First-principles data

At the r2SCAN level, Ge2HfO8Zr (I-4m2, no. 119) shows an electron effective mass in the ab plane of 0.66 m₀ and an effective mass of electrons along the crystallographic c axis of 0.44 m₀.
According to r2SCAN, Cu2GaAlSe4 (I-42m) has an electron effective mass in the ab plane of 0.13 m₀ and an effective mass of electrons along the crystallographic c axis of 0.16 m₀.
At the r2SCAN+rVV10 level, C12H6F4 (P-1, no. 2) shows an effective mass mn* for electrons 14° away from the a axis of 0.87 m₀ and a me* at 3° from b of 3.1 m₀.
According to r2SCAN+U, SrCa7Mn6Ti2O24 (Amm2) has a me* along a of 0.33 m₀, an effective mass of electrons along the crystallographic c axis of 0.83 m₀ and an electron effective mass along [010] of 0.84 m₀.
At the r2SCAN+rVV10 level, DyFrTe4 (P4/nbm, no. 125) shows an electron effective mass in the ab plane of 0.42 m₀ and an effective mass of electrons along the crystallographic c axis of 3.7 m₀.
According to r2SCAN+rVV10, AgCl5CsLa (C2/c, no. 15) has an effective electron mass at 9° to the [101] direction of 11 m₀, an effective electron mass at 19° to the [10−1] direction of 18 m₀ and an electron effective mass along [010] of 22 m₀.
According to r2SCAN+rVV10, H3P11 (Cm, no. 8) has an electron effective mass along [010] of 0.34 m₀, an effective mass mn* for electrons 3° away from the a axis of 0.98 m₀ and an electron effective mass along a direction 3° from the reciprocal axis c* of 2.6 m₀.
According to r2SCAN+U, Ba2CeO6W (P-1, no. 2) has an effective electron mass at 11° to the [1−10] direction of 0.64 m₀, an effective electron mass at 11° to the [110] direction of 0.71 m₀ and an effective mass of electrons along the ab-plane normal of 6.7 m₀.
According to r2SCAN+rVV10, FrLiS (P4/nmm) has an electron effective mass in the ab plane of 0.36 m₀ and an effective mass of electrons along the crystallographic c axis of 0.57 m₀.
At the r2SCAN level, InNaO6Te2 (Pbca, no. 61) shows a me* along a of 0.72 m₀, an electron effective mass along [010] of 1.2 m₀ and an effective mass of electrons along the crystallographic c axis of 2.9 m₀.
According to r2SCAN+rVV10, CsKCuBr4 (P21/m) has an electron effective mass along [010] of 1.6 m₀, an electron effective mass along a direction 19° from the reciprocal axis c* of 4.2 m₀ and an effective mass mn* for electrons 19° away from the a axis of 5.3 m₀.
According to r2SCAN, As3Be3Sc (R-3, no. 148) has an electron effective mass in the ab plane of 0.43 m₀ and an effective mass of electrons along the crystallographic c axis of 0.96 m₀.
According to r2SCAN, AsOs2P3 (Pm, no. 6) has an effective electron mass at 18° to the a* axis of 0.49 m₀, an electron effective mass along [010] of 0.85 m₀ and an electron mass 18° off the c-axis of 1.5 m₀.
According to r2SCAN, F8K2Mg3 (C2/m, no. 12) has an electron effective mass along [010] of 0.58 m₀, an effective mass of electrons along the crystallographic c axis of 0.60 m₀ and an electron effective mass m* parallel to the reciprocal axis a* of 0.63 m₀.
At the r2SCAN+rVV10 level, Na2Pb3Se6U (C2/m, no. 12) shows an electron effective mass along [010] of 7.5 m₀, an effective electron mass at 16° to the [101] direction of 13 m₀ and an effective electron mass at 15° to the [10−1] direction of 28 m₀.
At the r2SCAN level, AmBa2O6Pt (C2/m, no. 12) shows an electron effective mass along [010] of 2.0 m₀ and an effective mass of electrons in the [101] direction of 5.2 m₀.
According to r2SCAN+U, K2NiO4Sn (C2, no. 5) has an electron effective mass along [010] of 0.39 m₀, an effective mass of electrons along the ab-plane normal of 0.40 m₀ and a me* along a of 0.46 m₀.
At the r2SCAN+U level, Cd2Na3O6U (C2/m, no. 12) shows an effective mass mn* for electrons 9° away from the a axis of 0.58 m₀, an electron effective mass along [010] of 0.59 m₀ and an electron effective mass along a direction 9° from the reciprocal axis c* of 0.72 m₀.
At the r2SCAN level, Mo2O8PrTl (Pbcn, no. 60) shows a me* along a of 1.8 m₀, an effective mass of electrons along the crystallographic c axis of 1.9 m₀ and an electron effective mass along [010] of 2.5 m₀.
According to r2SCAN+rVV10, Cl5CsLaNa (C2/c, no. 15) has an effective mass of electrons along the crystallographic c axis of 26 m₀.
According to r2SCAN+rVV10, Ca2LaLiSe4 (P2/m, no. 10) has an effective mass of electrons in the [101] direction of 0.33 m₀, an electron effective mass along [010] of 0.34 m₀ and an effective mass of electrons in the [10−1] direction of 3.8 m₀.
According to r2SCAN+rVV10, Br5CsLiY (C2/c, no. 15) has an electron mass 3° off the c-axis of 0.69 m₀, an effective electron mass at 3° to the a* axis of 6.0 m₀ and an electron effective mass along [010] of 16 m₀.
According to r2SCAN+rVV10, C12H8CdN4O2 (P21/c) has an electron effective mass along [010] of 3.8 m₀ and an electron mass 2° off the c-axis of 4.3 m₀.
According to r2SCAN, MoNaO8PuSe (I-4, no. 82) has an electron effective mass in the ab plane of 1.9 m₀ and an effective mass of electrons along the crystallographic c axis of 3.7 m₀.